First-principles data

Q: What does r²SCAN+rVV10 give for the band of the antisymmetric deformation of CH3 bonded to Pt (mixed with the antisymmetric deformation of CH3 bonded to C; antisymmetric deformation of CH3 bonded to Ir; 5 modes per cell) at the reacting site after the step Pt(MeCp)Me3 → Pt(MeCp)Me2* + Me* on Ir(111) (clean) (cell covering 1.0 square nanometres) (remark: not checked against measurements; other bonds also changed, which the equation doesn't show; the product may have lower forms)?
A: The out-of-plane IR intensity per cell is 1.5 km/mol.

Task: estimate the HSE06 on r²SCAN geometries result for ZnSe (F-43m) with Ga on 6.25% of the Zn sites (1.4×10²¹ cm⁻³) (periodic array of neutral dopants, at the undoped r2SCAN lattice, no spin-orbit coupling) (remark: not checked against measurements; its carriers are neither clearly free nor bound).
Answer: VBM shift upon doping, with host-core alignment -0.028 eV, VBM spectral weight 99 % and Ga character at the top of the valence band 0.5 %

Q: What does r²SCAN+rVV10 give for the band of the bend of CH bonded to two C and Ru (mixed with the C-C stretch of CH bonded to two C and Ru; the 4th highest in wavenumber of 7 such; 6 modes per cell) at the reacting site after the step RuCp2 → Ru(C5H5)* + C5H5* on Ru(0001) (clean) (cell covering 1.0 square nanometres) (remark: such values missed their lab check in r2SCAN+rVV10; the product may have lower forms)?
A: The intensity-weighted band center in the harmonic approximation is 1052 cm^-1 and the harmonic wavenumber with deuterium substituted for hydrogen is 774 cm^-1.

Task: estimate the harmonic transition-state theory on rev-vdW-DF2 result for the surface reaction CHC(C)NH2_ads → CHC(C)NH_ads + H_ads on CoSi2(110), Co/Si termination (remark: this method missed its lab check on barriers).
Answer: log10(k1/s⁻¹), forward step, T = 200 °C 5.4, log10(k1/s⁻¹), forward step, T = 300 °C 6.6, log10(k1/s⁻¹), forward step, T = 400 °C 7.4 and log10 of the reverse reaction rate per site in s⁻¹ at unit coverages and 300 °C 2.9

Task: estimate the HISS result for Ir on Ti's site in rutile TiO2 (P42/mnm) (net spin 0 μB at charge -1 and 1 μB at charge -2) (remark: depends on the cell's size; from an extrapolated curve; such barriers missed their lab check, and real ones can be far lower).
Answer: classical electron capture barrier at charge -1 from the configuration coordinate diagram 0.02 eV and nonradiative electron capture barrier in the Marcus approximation, charge state -1 before capture 0.02 eV

Q: What does ωB97M-V//ωB97X-D3(BJ) give for the reactant complex of the gas-phase ligand exchange RhF6 + SiH3N(CH3)2 → Rh(N(CH3)2)F5 + SiH3F (quartet) (remark: not checked against measurements)?
A: The ΔH(298 K) relative to separated reactants is -270.5 kJ/mol.

Task: estimate the r²SCAN + one-dimensional multiphonon theory with HSE06 coupling result for Ir on Si's site in zinc-blende SiGe (F-43m) (an ordered alloy, net spin 1 μB at charge 0 and 0 μB at charge -1) (remark: the same atoms are lower as another defect; the spin is unsure; the carrier changes its orbital on the way; depends on where the coupling is taken; such values missed their lab check badly, and real capture can be far faster).
Answer: electron capture cross-section σn at 300 K via direct multiphonon emission, defect charge q = 0 before capture 1.6e-15 cm²

Q: What does r²SCAN+rVV10 give for a shorted capacitor of polar (Pca21) Hf0.5Zr0.5O2 (001) between Mo(110) electrodes (8 cation planes thick, ordered alloy, bcc Mo strained to fit the film, abrupt single-domain model, polarization counted from cubic fluorite, with Zr in place of all the outermost cations at its top interface, polarized away from the top interface) (remark: not checked against measurements)?
A: The internal electric field along the film normal (positive along the polarization) is -1.7 MV/cm.

Task: estimate the HISS result for the H_i–In_Hf complex in monoclinic hafnium dioxide (total magnetic moment 1 μB for q = -1 and 0 μB for q = -2, metastable configuration at q = -1) (remark: one charge is never the lowest (negative U); the pair isn't bound at some charges; such barriers missed their lab check, and real ones can be far lower).
Answer: classical electron capture barrier at charge -1 from the configuration coordinate diagram 0.09 eV and nonradiative electron capture barrier in the Marcus approximation, charge state -1 before capture 0.12 eV

Q: What does transition-state theory on PBEsol with r²SCAN+rVV10's prefactor give for a single W adatom on the Cu(111) surface whose outermost layer is one-quarter Al (remark: not checked against measurements; functionals disagree on its spin; the added element's arrangement is assumed; the prefactor is assumed, and may be tenfold off)?
A: The per-path rate constant for adatom exchange with a surface atom at 25 °C is 18 s⁻¹, the per-path rate constant for adatom exchange with a surface atom at 100 °C is 2800 s⁻¹, the per-path rate constant for adatom exchange with a surface atom at 250 °C is 840000 s⁻¹ and the per-path rate constant for adatom exchange with a surface atom at 400 °C is 2e+07 s⁻¹.

Q: What does LAK on r²SCAN geometries give for an O atom (bonded to 1 Ga and 2 Zn; to 1 Ga and 3 Zn without the defect; 2.95 Å from the defect) at an O vacancy (charge +2; the missing O was bonded to 2 Ga and 1 Zn; nearest metals Zn at 2.4 Å, Ga at 2.5 Å, Ga at 2.8 Å, Ga at 2.9 Å and Zn at 3.3 Å) in amorphous oxide of Ga and Zn in the atomic ratio 2:1 (remark: such values missed their lab check; a learned potential made the glass)?
A: The C_Q (e²qQ/h) of ¹⁷O is 4.38 MHz.

Task: estimate the r²SCAN+rVV10//rev-vdW-DF2 result for Mo(PhEt)2 adsorbed on Mo(321) precovered with 7.8 H per nm² (1.67 nm² cell, PhEt: ethylbenzene) (remark: the same calculation in rev-vdW-DF2 missed its lab check on clean surfaces; an adsorbate's ring lies on the surface, and has nearly left its metal).
Answer: adsorption energy (negative values indicate binding) -5.50 eV and ΔΔE_ads vs. clean surface (positive = weaker binding) 0.88 eV

Q: What does r²SCAN+rVV10 give for Cu_2 on clean IrO2(110) (most stable configuration found, no reaction with the surface) (remark: this method missed its lab check; may include a change of the surface itself; the thin slab distorts)?
A: The average adatom–adatom binding energy per atom of the cluster, isolated-adatom reference (positive = attractive) is 0.45 eV and the detachment energy of one atom to an isolated adatom is 0.90 eV.

Task: estimate the rev-vdW-DF2//r²SCAN+rVV10 result for the reaction AlCH3(g) + NH2* → NH(AlH(CH3))* (insertion in a surface bond) at a surface Al atom on otherwise H-covered AlN(0001) (H on three top atoms in four, a neighbouring Al bears H, 1.00 nm² cell) (remark: not checked against measurements; the path was followed in a higher electronic state; the surface has already gained unpaired spins; the surface rearranged as it relaxed).
Answer: adsorption energy of the reactant before it reacts (negative values mean binding) -1.90 eV

Q: What does dielectric-dependent r²SCAN hybrid on r²SCAN geometries give for tin replacing silicon at the carbon core of the Lomer edge dislocation in SiC (silicon carbide) (F-43m, No. 216) (Burgers vector 1/2⟨110⟩, line along ⟨110⟩, glide plane (001), core structure: 5/7 ring, one defect per 12.3 Å of line) (remark: the same calculation in r2SCAN missed its lab check in Si; the crystal between the cell's cores is strongly sheared)?
A: The defect–dislocation binding energy for q = 0, positive for attraction is 2.00 eV.

Q: What does r²SCAN-D4//ωB97X-D3(BJ) give for gas-phase ligand exchange between GaF3 and SnCl4 to form GaClF2 and SnCl3F (remark: not checked against measurements)?
A: The reaction enthalpy ΔHr (298 K) is -6.2 kJ/mol.

Q: What does PBEsol on HSE06 geometries give for a Cr_In center in bixbyite indium sesquioxide (Ia-3, No. 206) (charge +2, spin 1/2, on the In site with 6 O at a mean 2.19 Å, about C2 symmetry, nucleus: O with 1 Cr at 1.82 Å and 3 In at 2.32 to 2.36 Å, 1.82 Å from the atom with the most spin, mean of 2 alike)?
A: The ¹⁷O isotropic hyperfine coupling constant is 0.00 MHz, the ¹⁷O anisotropic HFCC A_aniso (A∥ = A_iso + 2A_aniso) is -8.68 MHz and the net spin within the atom's Voronoi cell is 0.034 electrons.

Q: What does DFT (PBEsol) give for N diffusion along the coincidence interface of Cu(111) with Ru(0001) (matched at 13:12 surface cells, rotated by 16.1°, Ru strained by -2.7% and -2.7%) (remark: the same calculation in r2SCAN missed its lab check; an idealized interface; metastable, as the host can rebuild around the defect)?
A: The activation energy for diffusion along [-101] (including any defect formation energy) is 1.24 eV, the activation energy for diffusion along [1-21] (including any defect formation energy) is 1.24 eV, the activation energy difference relative to bulk diffusion, along the easiest direction is 0.16 eV and the effective boundary activation energy with segregation, Qgb + E_seg, minus the bulk activation energy (lowest-Q direction) is -1.60 eV.

Task: estimate the r2SCAN meta-GGA result for B diffusion along the Σ13 (510)[001] symmetric tilt grain boundary in bcc W (remark: this method missed its lab check).
Answer: energy of substitutional B relative to the lowest-energy B configuration there 2.63 eV and energy of the B interstitial relative to the lowest-energy B configuration there 0.00 eV

Task: estimate the r²SCAN+rVV10 result for HNMe2 adsorbed on GaN(0001), with three F for every four top Ga atoms (0.95 intact molecules per nm²) (remark: the slab has an unscreened polarization field; a bond of the surface opens).
Answer: net atoms-in-molecules (Bader) charge on the adsorbate 0.25 e and E_vac(after adsorption) − E_vac(before adsorption) -0.65 eV

Q: What does PBEsol on HSE06 geometries give for Ge on Al's site next to Zr on Al's site in alpha-Al2O3 (R-3c) (charge +1, spin 1/2, about C3 symmetry, nucleus: Ge with 3 O at 1.82 Å, part of the defect and with the most spin) (remark: this charge is never the stable one)?
A: The ⁷³Ge quadrupolar coupling constant is 11.1 MHz and the net spin within the atom's Voronoi cell is 0.340 electrons.

Task: estimate the LAK with a full core hole on r²SCAN geometries result for an O atom (of a hydroxyl; neighbours In at 2.17 Å (which has 6 O), In at 2.25 Å (6 O), In at 2.25 Å (5 O); H at 0.987 Å; 0.99 Å from the defect) at interstitial H (charge +1; as a hydroxyl; nearest metals In at 2.6 Å, In at 2.7 Å, In at 2.7 Å, In at 2.8 Å and In at 2.8 Å) in amorphous In-Zn oxide (In:Zn = 5:1) (remark: such values missed their lab check; a learned potential made the glass).
Answer: change in oxygen K-edge X-ray absorption onset energy from that of the same atom without the defect 2.49 eV and O K-edge XANES centroid shift (same atom, with defect minus without) 1.01 eV

Task: estimate the optB88-vdW//rev-vdW-DF2 result for the reaction Sc(MeCp)3(g) + 3 SiH2I2(g) → ScSi(s) + 3 cyclo[C(CH2)CHCHCHCH](g) + 2 SiHI3(g) + 7/2 H2(g) (remark: this method missed its lab check, putting depositions too far uphill).
Answer: electronic reaction energy ΔEr 5.46 eV, reaction free energy ΔG(T = 200 °C, pi = 1 bar for each gas) 2.11 eV, reaction free energy ΔG(T = 300 °C, pi = 1 bar for each gas) 1.53 eV and reaction free energy ΔG(T = 400 °C, pi = 1 bar for each gas) 0.95 eV

Task: estimate the optB88-vdW//rev-vdW-DF2 result for the dissociation of adsorbed Ti(CH3CH(CH3)O)3 into adsorbed Ti(CH3CH(CH3)O)2 and adsorbed CH3CH(CH3)O on Ti5Si3(0001) with Si/Ti termination (remark: the same calculation in rev-vdW-DF2 missed its lab check; the program warned about an electronic state).
Answer: activation energy (Ea) relative to the adsorbed reactant state 0.62 eV